{"formula": "α-cristobalite SiO2(101) with 4.9 single silanols per nm²", "case": "band of the bend of OH bonded to Hf (mixed with the torsion of OH bonded to Si; the higher in wavenumber of 2 such; one mode per cell) at the reacting site after the step O-Hf(C5H5)(OH)2* + H2O → O-Hf(OH)3* + CpH (earlier: HfCp(NMe2)3 binds at O-H and loses NMe2 as HNMe2, then H2O replaces the grafted group's NMe2 with OH, releasing HNMe2 (twice)), 1.6 nm² cell", "xc": "rev-vdW-DF2", "remark": "such values missed their lab check in r2SCAN+rVV10; the product may have lower forms; less sure, as it couples to atoms that were held", "harmonic frequency [1/cm]": 637}
{"formula": "β-Si₃N₄(0001) with OH and NH coverages of 6.0 and 6.0 nm⁻²", "case": "band of the symmetric N-C stretch of CH3 bonded to N (3 modes per cell) at the reacting site after the step O-H* + Hf(NMe2)4 → O-Hf(NMe2)3* + HNMe2, 1.5 nm² cell", "xc": "rev-vdW-DF2", "remark": "such values missed their lab check in r2SCAN+rVV10; the product may have lower forms", "intensity-weighted centroid of the harmonic frequencies [1/cm]": 932}
{"formula": "(0001)-oriented α-Al₂O₃ with a hydroxylated surface (15.3 bridging OH sites/nm²)", "case": "band of the bend of OH bonded to two Al (the highest in wavenumber of 3 such; one mode per cell) at the reacting site after the step O-H* + O-MoF5* → (O)2MoF4* + HF (earlier: MoF6 binds at O-H and loses F as HF), 1.4 nm² cell", "xc": "DFT (PBEsol)", "remark": "such values missed their lab check in r2SCAN+rVV10; the product may have lower forms", "harmonic frequency [1/cm]": 1063}
{"formula": "bare buckled-dimer Si(100)-p(2×2) surface", "case": "band of the C-H stretch of CH bonded to two C and Hf (5 modes per cell) at the reacting site after the step HfCp(NMe2)3 → Hf(C5H5)(NMe2)2* + NMe2*, 1.2 nm² cell", "xc": "rev-vdW-DF2", "remark": "the product may have lower forms", "intensity-weighted centroid of the harmonic frequencies [1/cm]": 3074}
{"formula": "hafnium dioxide", "sg": "Pca2₁, no. 29", "case": "defect pair of scandium incorporated on the hafnium sublattice and a hydrogen interstitial, charge 0, C1 symmetry, local vibrational mode: the highest of 3, mainly a stretch of O-H", "xc": "PBEsol at r2SCAN's lattice", "harmonic vibrational frequency [1/cm]": 3429}
{"formula": "bare Mo(110)", "case": "band of the scissor of CH2 bonded to C and Zn (one mode per cell) at the reacting site after the step ZnEt2 → ZnEt* + Et*, 1.1 nm² cell", "xc": "r2SCAN+rVV10", "remark": "such values missed their lab check in r2SCAN+rVV10; the product may have lower forms", "harmonic frequency [1/cm]": 1437}
{"formula": "hydroxylated bixbyite Y2O3(111), with 3.1 bridging OH per nm²", "case": "band of the symmetric Si-C stretch of CH3 bonded to Si (one mode per cell) at the reacting site after the step O-H* + SiMe3(NMe2) → O-SiMe3* + HNMe2, 1.9 nm² cell", "xc": "rev-vdW-DF2", "remark": "such values missed their lab check in r2SCAN+rVV10; the product may have lower forms", "harmonic frequency [1/cm]": 588}
{"formula": "adsorbate-free amorphous InGaZnO₄", "case": "band of the symmetric Zn-C stretch of CH3 bonded to two Zn (one mode per cell) at the reacting site after the step AlMe2* → AlMe* + Me* (earlier: AlMe3 monomer dissociates at its bond to Me), 1.2 nm² cell", "xc": "r2SCAN+rVV10", "remark": "such values missed their lab check in r2SCAN+rVV10; one small patch, and a learned potential made the glass; the product may have lower forms", "harmonic frequency [1/cm]": 461, "harmonic frequency with H replaced by D [1/cm]": 433}
{"formula": "HfSiO4", "sg": "I41/amd", "case": "La on Hf's site next to interstitial H, charge 0, C1 symmetry, local vibrational mode: the 3rd highest of 4, in a phonon gap", "xc": "r2SCAN meta-GGA", "remark": "its lab check passed, but had no case like this", "harmonic vibrational frequency [1/cm]": 772, "ω_harm (96-site cell, 1 k-point) [1/cm]": 792, "harmonic LVM frequency ω after D-for-H substitution at the defect [1/cm]": 754, "¹⁸O-labelled mode wavenumber in the harmonic approximation (label replacing one ¹⁶O at 0.99 Å from the H of the defect) [1/cm]": 760}
{"formula": "zinc-blende gallium(III) phosphide", "case": "defect pair of oxygen incorporated on the phosphorus sublattice and a vacancy on the gallium sublattice, charge 0, C3v symmetry, local vibrational mode: the highest of 2, 2-fold degenerate", "xc": "r2SCAN meta-GGA", "harmonic vibrational frequency [1/cm]": 444, "ω_harm (64-site cell, 1 k-point) [1/cm]": 445, "ω_harm (¹⁶O→¹⁸O at defect O) [1/cm]": 423}
{"formula": "bare W(110)", "case": "gain peak (mostly the C-C stretch of C bonded to three C and Ru) in the infrared difference spectrum (after less before, reacting groups only, field normal to the surface, 20 cm-1 line width) of the step Ru(dmbd)(CO)3 → Ru(dmbd)(CO)2* + CO* (dmbd = 2,3-dimethylbutadiene), 1.1 nm² cell", "xc": "r2SCAN+rVV10", "remark": "such values missed their lab check in r2SCAN+rVV10; the product may have lower forms", "harmonic frequency [1/cm]": 1422}
{"formula": "bare Ru(0001)", "case": "band of the symmetric C-H stretch of CH3 bonded to N (mixed with the symmetric C-H stretch of CH2 bonded to N and Ru; one mode per cell) at the reacting site after the step NMe2* → MeN=CH2* + H* (earlier: NMe2 is adsorbed alone), 1.0 nm² cell", "xc": "r2SCAN+rVV10", "remark": "such values missed their lab check in r2SCAN+rVV10; the product may have lower forms", "harmonic frequency [1/cm]": 2933, "anharmonicity-corrected wavenumber (Morse model) [1/cm]": 2798, "harmonic frequency with H replaced by D [1/cm]": 2106}